DFT results

- CsCl-type RuYb: DFT (r2SCAN) unscreened free-electron (Drude) plasma energy 6.49 eV, energy of the lowest-lying plasmon 12.04 eV, −ε<sub>1</sub>/ε<sub>2</sub> at 633 nm 0.58, solar-weighted absorptance of an optically thick sample 32 %, visible light transmittance of a 10 nm film 37 %, mean interband ε″ (800–2500 nm) 29
- Y2NbIr3 (P63/mmc): DFT (r2SCAN) B<sub>0</sub> 184 GPa